{"formula": "Y3Mg4", "sg": "I4/mmm", "xc": "DFT (r2SCAN)", "hyperbolic spectral bandwidth Δ(ħω) [eV]": 0.00, "average interband ε₂ between 800 and 2500 nm": 33}
{"formula": "AlGa2Ag", "sg": "P3m1, #156", "xc": "DFT (r2SCAN)", "hyperbolic spectral bandwidth Δ(ħω) [eV]": 0.00, "average interband ε₂ between 800 and 2500 nm": 80}
{"formula": "Y3PtAg2In3", "sg": "P-62m", "xc": "DFT (r2SCAN)", "hyperbolic spectral bandwidth Δ(ħω) [eV]": 0.00, "average interband ε₂ between 800 and 2500 nm": 28}
{"formula": "Ga5In4Zn", "sg": "C2, #5", "xc": "DFT (r2SCAN)", "hyperbolic spectral bandwidth Δ(ħω) [eV]": 0.00, "average interband ε₂ between 800 and 2500 nm": 107}
{"formula": "Zn4PdRh2", "sg": "I4/mmm, #139", "xc": "DFT (r2SCAN)", "hyperbolic spectral bandwidth Δ(ħω) [eV]": 0.00, "average interband ε₂ between 800 and 2500 nm": 29}
{"formula": "Al2GaY3", "sg": "P-3m1, #164", "xc": "DFT (r2SCAN)", "hyperbolic spectral bandwidth Δ(ħω) [eV]": 0.00, "average interband ε₂ between 800 and 2500 nm": 21}
{"formula": "GaZnMg6Ba2", "sg": "R-3m, #166", "xc": "DFT (r2SCAN)", "hyperbolic spectral bandwidth Δ(ħω) [eV]": 0.00, "average interband ε₂ between 800 and 2500 nm": 40}
{"formula": "AlCu2PdSc4", "sg": "R-3m, #166", "xc": "DFT (r2SCAN)", "hyperbolic spectral bandwidth Δ(ħω) [eV]": 0.00, "average interband ε₂ between 800 and 2500 nm": 30}